{"formula": "half-Heusler IrSnTa", "xc": "r²SCAN", "heat of formation [eV/atom]": -0.62}